With PBEsol, we obtain for cubic NaLi7 intermetallic (Im-3m) a density of 0.665 g/cm³, a mean distance to the nearest neighbour of 3.073 Å, a lattice constant a of 7.096 Å, a mean distance from Na to its 8 nearest neighbours of 3.073 Å and a mean distance from Li to its 8 nearest neighbours of 3.073 Å.
With HSE06, we obtain for Ba4Pb2HfO8 (I4/mmm) a density of 7.137 g/cm³, a mean distance to the nearest neighbour of 2.396 Å, a lattice constant a of 7.512 Å, a lattice constant c of 10.47 Å, a mean distance from Ba to its 6 nearest neighbours of 2.678 Å and a mean distance from Pb to its 6 nearest neighbours of 2.676 Å.
With r2SCAN, we obtain for Zn5IrPd10 (Immm) a density of 11.37 g/cm³, a mean distance to the nearest neighbour of 2.642 Å, a lattice constant a of 7.122 Å, a lattice constant b of 8.051 Å, a lattice constant c of 8.067 Å and a mean distance from Ir to its 12 nearest neighbours of 2.746 Å.
With r2SCAN, we obtain for orthorhombic KAg3Cl5F (Amm2) a density of 3.834 g/cm³, a mean distance to the nearest neighbour of 2.433 Å, a lattice constant a of 4.055 Å, a lattice constant b of 8.871 Å, a lattice constant c of 13.46 Å and a mean distance from Cl to its 2 nearest neighbours of 2.544 Å.